Simulation summary

In-Zn-O in the amorphous phase (In:Zn at. ratio 2:1), O atom (bonded to 3 In and 1 Zn; 3.50 Å from the defect) at interstitial H (charge +1; as a hydroxyl; nearest metals In at 2.4 Å, In at 2.7 Å, In at 2.8 Å, In at 2.9 Å and In at 3.3 Å) by r2SCAN (remark: not checked against measurements; a learned potential made the glass; without the cell's charged background, about 0.2 eV higher per unit of positive charge; with the core hole its sign may differ) => initial-state contribution to the O 1s binding energy shift from the average over O atoms in the defect-free film -0.03 eV, initial-state contribution to the O 1s binding energy shift, referenced to the same atom with no defect present 0.13 eV
SiMe3Cl adsorbed on hydroxylated monoclinic HfO2(001), with 7.6 bridging OH per nm², intact molecule, surface coverage 0.95 nm^-2 by r2SCAN+rVV10 (remark: at best metastable, as a reacted form is lower in r2SCAN+rVV10) => shortest adsorbate–surface Cl–Hf distance 3.17 angstrom, shortest H-bond distance r(H···Cl), surface O-H donor 2.50 angstrom, largest change in silicon-chlorine bond length on adsorption 0.044 angstrom
Ta2AlC in P63/mmc, H trapped at a vacancy of Al, H next to 3 Ta, including the vacancy's formation, H taken from H2 gas, removed Al referred to the pure element by r2SCAN+rVV10 on rescaled r2SCAN geometries (remark: not checked against measurements) => E_sol (no ZPE) 2.09 eV, energy of solution corrected for zero-point vibrations using r2SCAN frequencies 2.16 eV
reaction Ti(HN(CH3)2)(N(CH3)2)(NH)* → Ti(N(CH3)2)(NH)* + HN(CH3)2* on N/Ti-terminated TiN(100) by rev-vdW-DF2 (remark: this method missed its lab check) => barrier height from the adsorbed reactant to the transition state 0.68 eV